First-principles data

1. IrTiZrHf [Imm2, orthorhombic]: r2SCAN compression modulus 142 GPa
2. Pt6PdCa3B2 [R-3m, rhombohedral]: r2SCAN compression modulus 147 GPa